| crystal | system | method | remark | result |
|---|---|---|---|---|
| Ga-substituted AlN in the rocksalt structure (Ga cation-site fraction 16.7%) | 0 GPa, Al$_{40}$Ga$_8$N$_{48}$ quasirandom supercell, single configuration | r2SCAN+rVV10 | - | mean Al charge state from Bader partitioning, positive for electron loss 2.54 e; mean Ga charge state from Bader partitioning, positive for electron loss 1.80 e; mean N charge state from Bader partitioning, positive for electron loss -2.42 e |
| Ti$_{35}$Al$_{15}$N$_{50}$ (amorphous) | non-spin-polarized | r2SCAN | a learned potential made the glass | Bader charge of aluminum, averaged over all Al atoms 2.34 e; Bader charge of nitrogen, averaged over all N atoms -1.94 e; Bader charge of titanium, averaged over all Ti atoms 1.77 e |
| calcium and vanadium co-doped zinc blende AlN, 8.33 at.% Ca and 4.17 at.% V on the cation sublattice | 0 GPa, Al$_{42}$Ca$_4$V$_2$N$_{48}$ quasirandom supercell, single configuration | r2SCAN+rVV10 | - | mean Al charge state from Bader partitioning, positive for electron loss 2.49 e; mean V charge state from Bader partitioning, positive for electron loss 1.99 e; mean Ca charge state from Bader partitioning, positive for electron loss 1.41 e; mean N charge state from Bader partitioning, positive for electron loss -2.38 e |
| wurtzite AlN with Zn on 4.17% of the cation sites and V on 2.08% of the cation sites | stress-free, one quasi-random Al45Zn2VN48 cell | r2SCAN+rVV10 | - | mean Al charge state from Bader partitioning, positive for electron loss 2.50 e; mean Zn charge state from Bader partitioning, positive for electron loss 1.09 e; mean V charge state from Bader partitioning, positive for electron loss 2.02 e; mean N charge state from Bader partitioning, positive for electron loss -2.43 e |
| (Ca, Hf)-codoped w-Al$_{0.75}$Sc$_{0.25}$N with Ca on 4.17% and Hf on 4.17% of cation sites | 0 GPa, Al$_{32}$Sc$_{12}$Hf$_2$Ca$_2$N$_{48}$ quasirandom supercell, single configuration | r2SCAN+rVV10 | - | mean Al charge state from Bader partitioning, positive for electron loss 2.49 e; mean Hf charge state from Bader partitioning, positive for electron loss 2.32 e; mean Sc charge state from Bader partitioning, positive for electron loss 1.88 e; mean Ca charge state from Bader partitioning, positive for electron loss 1.43 e; mean N charge state from Bader partitioning, positive for electron loss -2.29 e |
| calcium-doped cubic rocksalt Al$_{0.67}$Sc$_{0.33}$N (18.8% of cation sites) with a compensating nitrogen deficiency of 6.25% of the N sites | 0 GPa, Al$_{23}$Sc$_{16}$Ca$_9$N$_{45}$ quasirandom supercell, single configuration | r2SCAN+rVV10 | - | mean Al charge state from Bader partitioning, positive for electron loss 2.48 e; mean Sc charge state from Bader partitioning, positive for electron loss 1.88 e; mean Ca charge state from Bader partitioning, positive for electron loss 1.41 e; mean N charge state from Bader partitioning, positive for electron loss -2.22 e |
| wurtzite-type AlN containing Si at 18.8% of cation sites and charge-balancing cation vacancies at 6.25% of cation sites | 0 GPa, Al$_{36}$Si$_9$N$_{48}$ quasirandom supercell, single configuration | r2SCAN+rVV10 | - | mean Al charge state from Bader partitioning, positive for electron loss 2.50 e; mean Si charge state from Bader partitioning, positive for electron loss 3.16 e; mean N charge state from Bader partitioning, positive for electron loss -2.47 e |
| gadolinium-doped zinc blende Al$_{0.67}$Sc$_{0.33}$N, 8.33 at.% on the cation sublattice | 0 GPa, Al$_{28}$Sc$_{16}$Gd$_4$N$_{48}$ quasirandom supercell, single configuration | r2SCAN+rVV10 | - | mean Al charge state from Bader partitioning, positive for electron loss 2.48 e; mean Sc charge state from Bader partitioning, positive for electron loss 1.86 e; mean Gd charge state from Bader partitioning, positive for electron loss 1.83 e; mean N charge state from Bader partitioning, positive for electron loss -2.22 e |
| Hf$_{0.5}$Zr$_{0.5}$O$_2$ (polar orthorhombic, Pca2_1) with Al on 6.25% of cation sites and O-site vacancies of which 1.56% of O sites are compensating and 1.56% uncompensated | 0 GPa, Hf$_{15}$Zr$_{15}$Al$_2$O$_{62}$ quasirandom supercell, single configuration | r2SCAN+rVV10 | - | mean Al charge state from Bader partitioning, positive for electron loss 2.59 e; mean Hf charge state from Bader partitioning, positive for electron loss 2.69 e; mean Zr charge state from Bader partitioning, positive for electron loss 2.64 e; mean O charge state from Bader partitioning, positive for electron loss -1.37 e |
| 6.25 cat.% Al + 6.25 cat.% Sc co-doped tetragonal Hf$_{0.5}$Zr$_{0.5}$O$_2$ (P42/nmc) with compensating O vacancies on 3.12% of O sites | 0 GPa, Hf$_{14}$Zr$_{14}$Al$_2$Sc$_2$O$_{62}$ quasirandom supercell, single configuration | r2SCAN+rVV10 | the tetragonal cell is distorted, and is tetragonal only on average | mean Al charge state from Bader partitioning, positive for electron loss 2.58 e; mean Hf charge state from Bader partitioning, positive for electron loss 2.73 e; mean Zr charge state from Bader partitioning, positive for electron loss 2.69 e; mean Sc charge state from Bader partitioning, positive for electron loss 2.12 e; mean O charge state from Bader partitioning, positive for electron loss -1.38 e |
| Al-doped tetragonal (P42/nmc) Hf$_{0.5}$Zr$_{0.5}$O$_2$ with Al on 6.25% of cation sites and compensating vacancies on 1.56% of O sites | Hf$_{15}$Zr$_{15}$Al$_2$O$_{63}$ SQS supercell, one configuration, matched to the polar phase's (001) plane at -1% biaxial strain, own lowest-energy orientation | r2SCAN+rVV10 | - | mean Al charge state from Bader partitioning, positive for electron loss 2.59 e; mean Hf charge state from Bader partitioning, positive for electron loss 2.72 e; mean Zr charge state from Bader partitioning, positive for electron loss 2.70 e; mean O charge state from Bader partitioning, positive for electron loss -1.37 e |
| layered hexagonal (held flat) Al0.83Sc0.17N with Gd on 8.33% of the cation sites | stress-free, one quasi-random Al36Sc8Gd4N48 cell | r2SCAN+rVV10 | - | mean Al charge state from Bader partitioning, positive for electron loss 2.51 e; mean Gd charge state from Bader partitioning, positive for electron loss 1.84 e; mean Sc charge state from Bader partitioning, positive for electron loss 1.88 e; mean N charge state from Bader partitioning, positive for electron loss -2.35 e |
| w-Al$_{0.75}$Sc$_{0.25}$N:Ga with Ga at 16.7% of cation sites | (0001) thin film under -3% biaxial strain, one quasirandom Al$_{28}$Sc$_{12}$Ga$_8$N$_{48}$ supercell | r2SCAN+rVV10 | - | mean Al charge state from Bader partitioning, positive for electron loss 2.50 e; mean Ga charge state from Bader partitioning, positive for electron loss 1.65 e; mean Sc charge state from Bader partitioning, positive for electron loss 1.87 e; mean N charge state from Bader partitioning, positive for electron loss -2.20 e |
| P21/c ZrO$_2$ with 6.25% of the cations replaced by Al and 6.25% by Ta | Zr$_{28}$Al$_2$Ta$_2$O$_{64}$ SQS supercell, one configuration, matched to the polar phase's (001) plane at +2% biaxial strain, own lowest-energy orientation | r2SCAN+rVV10 | - | mean Al charge state from Bader partitioning, positive for electron loss 2.60 e; mean Zr charge state from Bader partitioning, positive for electron loss 2.68 e; mean Ta charge state from Bader partitioning, positive for electron loss 3.04 e; mean O charge state from Bader partitioning, positive for electron loss -1.35 e |
| Ga-substituted Al$_{0.67}$Sc$_{0.33}$N in the rocksalt structure (Ga cation-site fraction 8.33%) | 0 GPa, Al$_{28}$Sc$_{16}$Ga$_4$N$_{48}$ quasirandom supercell, single configuration | r2SCAN+rVV10 | - | mean Al charge state from Bader partitioning, positive for electron loss 2.52 e; mean Sc charge state from Bader partitioning, positive for electron loss 1.90 e; mean Ga charge state from Bader partitioning, positive for electron loss 1.72 e; mean N charge state from Bader partitioning, positive for electron loss -2.25 e |
| layered hexagonal (held flat) Al0.67Sc0.33N with Ca on 2.08% of the cation sites and O on 2.08% of the anion sites | stress-free, one quasi-random Al31Sc16CaN47O cell | r2SCAN+rVV10 | - | mean Al charge state from Bader partitioning, positive for electron loss 2.51 e; mean Sc charge state from Bader partitioning, positive for electron loss 1.88 e; mean Ca charge state from Bader partitioning, positive for electron loss 1.41 e; mean N charge state from Bader partitioning, positive for electron loss -2.29 e; mean O charge state from Bader partitioning, positive for electron loss -1.61 e |
| wurtzite-type Al$_{0.75}$Sc$_{0.25}$N containing Hf at 18.8% of cation sites and charge-balancing cation vacancies at 6.25% of cation sites | 0 GPa, Al$_{24}$Sc$_{12}$Hf$_9$N$_{48}$ quasirandom supercell, single configuration | r2SCAN+rVV10 | - | mean Al charge state from Bader partitioning, positive for electron loss 2.50 e; mean Hf charge state from Bader partitioning, positive for electron loss 2.37 e; mean Sc charge state from Bader partitioning, positive for electron loss 1.89 e; mean N charge state from Bader partitioning, positive for electron loss -2.17 e |
| indium-doped zinc blende Al$_{0.67}$Sc$_{0.33}$N, 2.08 at.% on the cation sublattice | 0 GPa, Al$_{31}$Sc$_{16}$InN$_{48}$ quasirandom supercell, single configuration | r2SCAN+rVV10 | - | mean Al charge state from Bader partitioning, positive for electron loss 2.48 e; mean Sc charge state from Bader partitioning, positive for electron loss 1.87 e; mean In charge state from Bader partitioning, positive for electron loss 1.46 e; mean N charge state from Bader partitioning, positive for electron loss -2.26 e |
| rock salt Al0.67Sc0.33N with B on 12.5% of the cation sites | stress-free, one quasi-random Al26Sc16B6N48 cell | r2SCAN+rVV10 | - | mean Al charge state from Bader partitioning, positive for electron loss 2.52 e; mean Sc charge state from Bader partitioning, positive for electron loss 1.90 e; mean B charge state from Bader partitioning, positive for electron loss 2.23 e; mean N charge state from Bader partitioning, positive for electron loss -2.28 e |
| scandium-doped AlN, hexagonal BN-like polymorph with planarity enforced, 27.1% cation-site doping | Al$_{35}$Sc$_{13}$N$_{48}$ SQS supercell, one configuration, coherent with wurtzite (0001) at -1% biaxial strain | r2SCAN+rVV10 | - | mean Al charge state from Bader partitioning, positive for electron loss 2.52 e; mean Sc charge state from Bader partitioning, positive for electron loss 1.84 e; mean N charge state from Bader partitioning, positive for electron loss -2.34 e |
| w-Al$_{0.67}$Sc$_{0.33}$N:B with B at 4.17% of cation sites | 0 GPa, Al$_{30}$Sc$_{16}$B$_2$N$_{48}$ quasirandom supercell, single configuration | r2SCAN+rVV10 | - | mean Al charge state from Bader partitioning, positive for electron loss 2.49 e; mean Sc charge state from Bader partitioning, positive for electron loss 1.88 e; mean B charge state from Bader partitioning, positive for electron loss 2.23 e; mean N charge state from Bader partitioning, positive for electron loss -2.28 e |
| wurtzite-type Al$_{0.67}$Sc$_{0.33}$N containing Hf at 18.8% of cation sites and charge-balancing cation vacancies at 6.25% of cation sites | 0 GPa, Al$_{20}$Sc$_{16}$Hf$_9$N$_{48}$ quasirandom supercell, single configuration | r2SCAN+rVV10 | - | mean Al charge state from Bader partitioning, positive for electron loss 2.50 e; mean Sc charge state from Bader partitioning, positive for electron loss 1.90 e; mean Hf charge state from Bader partitioning, positive for electron loss 2.34 e; mean N charge state from Bader partitioning, positive for electron loss -2.11 e |
| (Ca, Ge)-codoped w-AlN with Ca on 12.5% and Ge on 12.5% of cation sites | 0 GPa, Al$_{36}$Ca$_6$Ge$_6$N$_{48}$ quasirandom supercell, single configuration | r2SCAN+rVV10 | - | mean Al charge state from Bader partitioning, positive for electron loss 2.49 e; mean Ge charge state from Bader partitioning, positive for electron loss 2.04 e; mean Ca charge state from Bader partitioning, positive for electron loss 1.42 e; mean N charge state from Bader partitioning, positive for electron loss -2.30 e |
| wurtzite Al0.75Sc0.25N with As on 4.17% of the anion sites | stress-free, one quasi-random Al36Sc12N46As2 cell | r2SCAN+rVV10 | - | mean Al charge state from Bader partitioning, positive for electron loss 2.49 e; mean Sc charge state from Bader partitioning, positive for electron loss 1.88 e; mean N charge state from Bader partitioning, positive for electron loss -2.34 e; mean As charge state from Bader partitioning, positive for electron loss -2.11 e |